Calculated properties

PBEsol+SOC run on ZrIn₂Ga in I4/mmm, at 1.5 GPa finished: density of states within about 0.2 eV of the Fermi level = 0.300 states/eV per atom, mean Fermi velocity = 7.228 10⁵ m/s
DFT (PBEsol) run on ordered Ba₀.₅Sr₀.₅TaNS₂ in I4mm finished: density of states within about 0.2 eV of the Fermi level = 0.223 states/eV per atom
HLE17 run on CoBi2O6 in P-31m, +2.4% uniaxial strain along [0001], other dimensions held finished: density of states within about 0.2 eV of the Fermi level = 0.162 states/eV per atom, spin polarisation near the Fermi level = -95.80 %, largest spin moment on one atom = 2.672 μB
DFT-LDA run on Y₂RuAgC in P4/mmm finished: density of states within about 0.2 eV of the Fermi level = 0.471 states/eV per atom
DFT (PBEsol) run on PdIn in P2₁3 finished: density of states within about 0.2 eV of the Fermi level = 0.283 states/eV per atom
rev-vdW-DF2 run on HfV₂S₃Se₃ in P3m1 finished: density of states within about 0.2 eV of the Fermi level = 0.450 states/eV per atom, spin polarisation near the Fermi level = 69.84 %, largest spin moment on one atom = 1.131 μB
DFT (PBEsol) run on AgPtCuAl in Pmmm finished: density of states within about 0.2 eV of the Fermi level = 0.371 states/eV per atom, mean Fermi velocity = 6.971 10⁵ m/s, shear modulus (Hill average) = 50.02 GPa, Young's modulus (Hill average) = 136.7 GPa, Poisson's ratio (Hill average) = 0.367, longitudinal speed of sound in a polycrystal = 4.540 km/s
HSEsol+SOC run on TiRh₂Al in I4/mmm finished: density of states within about 0.2 eV of the Fermi level = 0.230 states/eV per atom, mean Fermi velocity = 7.129 10⁵ m/s